{"compound": "Fe2Co2Pd3Ni", "space_group": "P2/m", "system": "-0.8% biaxial strain in the (001) plane", "method": "WC", "net moment [μB/atom]": 1.4}